At the r2SCAN+rVV10, from the Fermi surface level, Ca₇Zn₄Ga₄ (space group Immm) shows an average plasma frequency of 3.92 eV.
According to r2SCAN+D4, niobium oxydiiodide (NbOI₂) (space group C2) (temperature: 300) has a r2SCAN BTE mean free path Λ50 at 50% thermal conductivity accumulation at 300 K of 39.8 nm.
At the DFT-r2SCAN level, NbP2 (space group C2/m) shows an average 400–700 nm optical absorption per particle volume for a small spherical nanoparticle in water of 7.2 μm² per μm³.
According to anisotropic Eliashberg theory in PBEsol, CsCl-type ZrRu has a superconducting critical temperature Tc (anisotropic Migdal–Eliashberg) of 0.0 K.
At the DFT-PBEsol level, La₃Th (space group P4/mmm) shows a ρ(300 K) for 8 nm × 8 nm wire of 94.3 μΩ cm.
At the r2SCAN+rVV10 level, Ac₂GeI₂ (space group R3̄m) shows an electron effective mass of 0.47 m_0.
At the optB86b-vdW level, SrMg₄Sb₂Te₂ (space group P3̄m1) shows a calculated band gap of 0.89 eV.
According to DFT-HSE06, cadmium hydroxide fluoride (Cd(OH)F) (space group Pmn2₁) has a calculated band gap of 3.75 eV.